compound  method  remark  energy per atom referenced to the C2221 structure [meV atom⁻¹]
β-quartz silicon(IV) oxide  GGA-PBE  doubtful: it includes the strain energy of another functional's geometry  9.06